DFT results

LaCl3(10-10) slab, top La atom (originally bonded to 8 Cl) carrying 1 SMe2, lateral cell area of 1.96 nm² | r2SCAN+rVV10 | Bader charge of the La atom 2.12 e | summed ligand Bader charge 0.09 e | outward relaxation of the La atom 0.18 angstrom | d_min(La–surface) 2.92 angstrom | number of unbroken bonds between the La atom and the surface 8
pristine hexagonal La2O3(0001), top La atom (originally bonded to 6 O) carrying 3 Cl and 1 NH3 (the surface has 3 H on its O atoms), lateral cell area of 1.20 nm² | r2SCAN+rVV10 (remark: a state may be metastable) | Bader charge of the La atom 2.12 e | summed ligand Bader charge -2.29 e | outward relaxation of the La atom 1.15 angstrom | d_min(La–surface) 2.31 angstrom | number of unbroken bonds between the La atom and the surface 3